GGA-PBE gives LaNi$_{2}$B$_{2}$ (lanthanum nickel boride) (I4/mmm, No. 139) a density of 6.81 g/cm³, a cohesive energy of 5.61 eV/atom and a states at Fermi level of 0.73 per eV per atom.
r²SCAN predicts that LiInCr4O8 (F-43m) has a density of 5.10 g/cm³, an energy above competing phases of 3 meV/atom and a cohesive energy of 5.23 eV/atom.
r²SCAN gives Li$_{6}$Mn$_{2}$O$_{5}$ (lithium manganese oxide) (P-1, No. 2) a density of 2.98 g/cm³, an energy above competing phases of 62 meV/atom and a cohesive energy of 4.23 eV/atom.
r2SCAN+U predicts that LiVF$_{3}$ (lithium vanadium fluoride) (Cmc2$_{1}$, No. 36) has a density of 3.33 g/cm³.
r²SCAN gives MgSiF$_{6}$ (P-31c, No. 163) a density of 3.25 g/cm³, an energy above competing phases of 21 meV/atom and a cohesive energy of 5.05 eV/atom.
r2SCAN+U gives dolomite-type YbCrB$_{2}$O$_{6}$ a density of 5.70 g/cm³ and an energy above competing phases of 15 meV/atom.
r²SCAN gives KMoO$_{3}$ (potassium molybdenum oxide) (Pm-3m, No. 221) a density of 5.06 g/cm³, an energy above competing phases of -1 meV/atom, a cohesive energy of 5.23 eV/atom and a states at Fermi level of 0.21 per eV per atom.
r²SCAN predicts that intermetallic YScPd$_{2}$ (Fm-3m, No. 225) has a density of 7.31 g/cm³, an energy above competing phases of 46 meV/atom, a cohesive energy of 4.96 eV/atom and a states at Fermi level of 0.59 per eV per atom.